Compound & Space group & Functional & E$_{f}$ [eV per atom] \\
\hline
rhombohedral CrErSr$_{3}$O$_{6}$ & R$\bar{3}$c & r2SCAN & -3.15 \\